Calculated properties

compound & symmetry & system & method & result \\
\hline
ordered Sn$_{0.5}$Ge$_{0.5}$Se$_{0.25}$Te$_{0.75}$ & I4/mmm & - & PBEsol & E$_{form}$ -0.18 eV per atom \\
Au$_3$Nb$_4$ & P6/mmm & - & HSE06 & calculated VBM–CBM gap 0.00 eV \\
Cu$_7$V & Fm$\bar{3}$m & - & LDA & total magnetic moment per atom 0.33 μ_B/atom \\
Co$_4$SrP$_3$ & P4/mmm & lattice fixed to that of SrRh$_4$P$_3$ & PBEsol+DMFT & calculated VBM–CBM gap 0.00 eV \\
HfTi5Fe4Cu2 & I4/mmm & - & MACE-MPA-0 (machine-learned potential) & E$_{form}$ -0.26 eV per atom \\
PtCo$_4$WNb$_2$ & Pmmm & - & PET-OMat-S (machine-learned potential) & cell volume per atom 13.6 Å³/atom \\
ordered YP$_{0.2}$As$_{0.8}$ & Immm & +0.8% equibiaxial strain in (001) & PBEsol & D(E) averaged from about 0.2 eV below to about 0.2 eV above E$_F$ 0.116 states/eV per atom; E(ε) − E(0) 1.449 meV atom⁻¹; average in-plane stress (tensile positive) 1.337 GPa \\
SnSiGeO$_6$ & P1 & +2.4% equibiaxial strain in (010) & PBEsol & m$_e$* 0.47 m₀ \\